Simulation summary

Q: What does DD-PBE0 on HSE06 geometries give for a platinum substitutional next to a hydrogen interstitial defect in diamond cubic elemental silicon (charge 0, spin 1/2, about Cs symmetry, nucleus: Si with 3 Si at 2.35 to 2.37 Å and 1 Pt at 2.38 Å, 2.38 Å from the atom with the most spin)?
A: The local spin population from Voronoi analysis is 0.018 electrons.